{"compound": "FeB-type lanthanum monosilicide", "space_group": "Pnma", "method": "DFT-r2SCAN", "vibrational Helmholtz energy A_vib at 50 K [meV per atom]": 30, "vibrational Helmholtz energy A_vib at 100 K [meV per atom]": 26, "vibrational Helmholtz energy A_vib at 200 K [meV per atom]": 7, "vibrational Helmholtz energy A_vib at 298 K [meV per atom]": -24, "vibrational Helmholtz energy A_vib at 600 K [meV per atom]": -160, "vibrational Helmholtz energy A_vib at 1000 K [meV per atom]": -400}
{"compound": "Cu6CrO8", "space_group": "Pm-3", "method": "r2SCAN+U", "vibrational Helmholtz energy A_vib at 50 K [meV per atom]": 65, "vibrational Helmholtz energy A_vib at 100 K [meV per atom]": 63, "vibrational Helmholtz energy A_vib at 200 K [meV per atom]": 55, "vibrational Helmholtz energy A_vib at 298 K [meV per atom]": 39, "vibrational Helmholtz energy A_vib at 600 K [meV per atom]": -46, "vibrational Helmholtz energy A_vib at 1000 K [meV per atom]": -214}
{"compound": "LaCuGa3", "space_group": "I4mm", "method": "DFT-r2SCAN", "vibrational Helmholtz energy A_vib at 50 K [meV per atom]": 25, "vibrational Helmholtz energy A_vib at 100 K [meV per atom]": 21, "vibrational Helmholtz energy A_vib at 200 K [meV per atom]": -1, "vibrational Helmholtz energy A_vib at 298 K [meV per atom]": -35, "vibrational Helmholtz energy A_vib at 600 K [meV per atom]": -181, "vibrational Helmholtz energy A_vib at 1000 K [meV per atom]": -435}
{"compound": "SrBi3", "space_group": "Pm-3m", "method": "r2SCAN+rVV10", "vibrational Helmholtz energy A_vib at 50 K [meV per atom]": 8, "vibrational Helmholtz energy A_vib at 100 K [meV per atom]": -4, "vibrational Helmholtz energy A_vib at 200 K [meV per atom]": -46, "vibrational Helmholtz energy A_vib at 298 K [meV per atom]": -100, "vibrational Helmholtz energy A_vib at 600 K [meV per atom]": -311, "vibrational Helmholtz energy A_vib at 1000 K [meV per atom]": -650}
{"compound": "AgPtO2", "space_group": "P2/m", "method": "DFT-r2SCAN", "vibrational Helmholtz energy A_vib at 50 K [meV per atom]": 58, "vibrational Helmholtz energy A_vib at 100 K [meV per atom]": 55, "vibrational Helmholtz energy A_vib at 200 K [meV per atom]": 39, "vibrational Helmholtz energy A_vib at 298 K [meV per atom]": 16, "vibrational Helmholtz energy A_vib at 600 K [meV per atom]": -92, "vibrational Helmholtz energy A_vib at 1000 K [meV per atom]": -291}
{"compound": "calcium pyrovanadate", "space_group": "P-1", "method": "DFT-r2SCAN", "vibrational Helmholtz energy A_vib at 50 K [meV per atom]": 71, "vibrational Helmholtz energy A_vib at 100 K [meV per atom]": 70, "vibrational Helmholtz energy A_vib at 200 K [meV per atom]": 61, "vibrational Helmholtz energy A_vib at 298 K [meV per atom]": 45, "vibrational Helmholtz energy A_vib at 600 K [meV per atom]": -41, "vibrational Helmholtz energy A_vib at 1000 K [meV per atom]": -208}
{"compound": "Ti(IO3)4", "space_group": "P-1", "method": "r2SCAN+rVV10", "vibrational Helmholtz energy A_vib at 50 K [meV per atom]": 65, "vibrational Helmholtz energy A_vib at 100 K [meV per atom]": 63, "vibrational Helmholtz energy A_vib at 200 K [meV per atom]": 50, "vibrational Helmholtz energy A_vib at 298 K [meV per atom]": 31, "vibrational Helmholtz energy A_vib at 600 K [meV per atom]": -66, "vibrational Helmholtz energy A_vib at 1000 K [meV per atom]": -249}
{"compound": "hcp Ni", "space_group": "P63/mmc", "method": "DFT-r2SCAN", "vibrational Helmholtz energy A_vib at 50 K [meV per atom]": 36, "vibrational Helmholtz energy A_vib at 100 K [meV per atom]": 34, "vibrational Helmholtz energy A_vib at 200 K [meV per atom]": 19, "vibrational Helmholtz energy A_vib at 298 K [meV per atom]": -6, "vibrational Helmholtz energy A_vib at 600 K [meV per atom]": -124, "vibrational Helmholtz energy A_vib at 1000 K [meV per atom]": -340}
{"compound": "potassium tetrafluorocobaltate(II)", "space_group": "C2/m", "method": "r2SCAN+U", "vibrational Helmholtz energy A_vib at 50 K [meV per atom]": 38, "vibrational Helmholtz energy A_vib at 100 K [meV per atom]": 35, "vibrational Helmholtz energy A_vib at 200 K [meV per atom]": 19, "vibrational Helmholtz energy A_vib at 298 K [meV per atom]": -7, "vibrational Helmholtz energy A_vib at 600 K [meV per atom]": -130, "vibrational Helmholtz energy A_vib at 1000 K [meV per atom]": -350}
{"compound": "RhSbO4", "space_group": "P21/c", "method": "DFT-r2SCAN", "vibrational Helmholtz energy A_vib at 50 K [meV per atom]": 76, "vibrational Helmholtz energy A_vib at 100 K [meV per atom]": 75, "vibrational Helmholtz energy A_vib at 200 K [meV per atom]": 68, "vibrational Helmholtz energy A_vib at 298 K [meV per atom]": 55, "vibrational Helmholtz energy A_vib at 600 K [meV per atom]": -21, "vibrational Helmholtz energy A_vib at 1000 K [meV per atom]": -175}
{"compound": "Ba4RhSbO8", "space_group": "Cmmm", "method": "DFT-r2SCAN", "vibrational Helmholtz energy A_vib at 50 K [meV per atom]": 50, "vibrational Helmholtz energy A_vib at 100 K [meV per atom]": 48, "vibrational Helmholtz energy A_vib at 200 K [meV per atom]": 34, "vibrational Helmholtz energy A_vib at 298 K [meV per atom]": 12, "vibrational Helmholtz energy A_vib at 600 K [meV per atom]": -96, "vibrational Helmholtz energy A_vib at 1000 K [meV per atom]": -296}
{"compound": "ThCr2Si2-type SrCo2Si2", "method": "DFT-r2SCAN", "vibrational Helmholtz energy A_vib at 50 K [meV per atom]": 46, "vibrational Helmholtz energy A_vib at 100 K [meV per atom]": 44, "vibrational Helmholtz energy A_vib at 200 K [meV per atom]": 31, "vibrational Helmholtz energy A_vib at 298 K [meV per atom]": 10, "vibrational Helmholtz energy A_vib at 600 K [meV per atom]": -97, "vibrational Helmholtz energy A_vib at 1000 K [meV per atom]": -297}